First-principles data

With HSE06, we obtain for Cd3Zn2S3Te2 in Cm a formation energy per atom of -0.7 eV atom⁻¹.
Calculations on FrAgSnCl2F4 in C2 with PET-MAD-S 1.6+D3(BJ) (machine-learned potential) yield a formation energy per atom of -2.1 eV atom⁻¹.
Calculations on InSeO3F in P-1 with SevenNet-l3i5 (machine-learned potential) yield a formation energy per atom of -1.4 eV atom⁻¹.
Calculations on intermetallic Sc5Fe in C2/m with MS-PBEl (remark: doubtful: it includes the strain energy of another functional's geometry) yield a formation energy per atom of 0.0 eV atom⁻¹.
Calculations on intermetallic CaSrZnBi2 in Cmc21 with PET-OMat-S+D3(BJ) (machine-learned potential) yield a formation energy per atom of -0.6 eV atom⁻¹.
Calculations on Nb3Al2C in P4132 with PBEsol yield a formation energy per atom of -0.5 eV atom⁻¹.
Calculations on intermetallic RhAu2Zn3 in P4/mmm with PBEsol yield a formation energy per atom of -0.3 eV atom⁻¹.
Calculations on intermetallic CoGa2Al6 in Immm with MACE-MPA-0 (machine-learned potential) yield a formation energy per atom of -0.2 eV atom⁻¹.
Calculations on Ga3Al2P4Sb in Cm with PET-MAD-S 1.6 (machine-learned potential) yield a formation energy per atom of -0.5 eV atom⁻¹.
Calculations on Cs3Rb2CuSb2 (cesium rubidium copper antimonide) in R-3m with r2SCAN+D3(BJ) (remark: doubtful: it includes the strain energy of another functional's geometry) yield a formation energy per atom of -0.5 eV atom⁻¹.
Calculations on Cd6NiPtAu4 in I4/mmm with PBEsol yield a formation energy per atom of -0.2 eV atom⁻¹.
Calculations on SbSeO in C2 with rVV10 yield a formation energy per atom of -0.8 eV atom⁻¹.